tetragonal zirconium dihydride
functional: r2SCAN
electronic DOS in a window of about ±0.2 eV centered on the Fermi energy: 0.200 states/eV per atom
avg. Fermi velocity vF: 4.416 10⁵ m/s
isotropically averaged Drude plasma energy: 3.756 eV
bare in-plane plasma frequency ωp,ab: 3.724 eV
intraband plasma frequency ωp (E ∥ c): 3.818 eV
product of resistivity and electron mean free path, averaged over directions: 19.38 10⁻¹⁶ Ω m²